Computed values

formula  space group  system  method  remark  result
GeSi$_{15}$  Cm  neutral Si vacancy defect (site 12 of 15), calculated in a cell of 48 atoms  MS2  doubtful: the moment doesn't fit the electron count, so bands are partly filled on this k-mesh  total spin magnetic moment of the cell 1 μB; maximum spin magnetic moment on a single atom 0.208 μB
MgZnO$_2$ (magnesium zinc oxide)  -  film with its surfaces parallel to the (001) planes, film thickness ~9 Å, {100}-oriented with respect to the parent cubic axes, Sn in place of the outermost Zn  PBEsol+D3(BJ)  -  computed VBM–CBM gap 1.85 eV